Computed values

crystal & case & functional & remark & energy of the transition state relative to the neutral dangling bond alone and HCl in the gas [eV] & reaction energy from separated reactants to separated products [eV] \\
\hline
Si dangling bond bonded to two C atoms and one N atom near the interface between nitrided SiO2 and 4H-SiC(11-20) & 0.6 Å into the 4H-SiC from interface 1, total charge 0, reaction: Si• + HCl → Si-Cl + H & RPBE & one path at one site in one model; not checked against measurements & 1.72 & 0.81 \\